According to r²SCAN+rVV10, the W(110) surface carrying 7.1 adsorbed hydrogen atoms per nm², with no termination before adsorption (0.85 nm² supercell) (remark: from a provisional projection) has a mean H-W ICOHP (added H bonded to 3 W) of -1.66 eV and a mean H-W bond order ICOBI (added H bonded to 3 W) of 0.22.